Simulation summary

OOH(ads) on CO-precovered Ru(0001) with a CO areal density of 9.8 × 10^14 cm⁻², A = 1.02 nm² by rev-vdW-DF2 (remark: an adsorbed state may be short-lived) → net Bader charge on the adsorbate -0.45 e, work function change on adsorption -0.22 eV, highest harmonic wavenumber of the adsorbate 3368 cm-1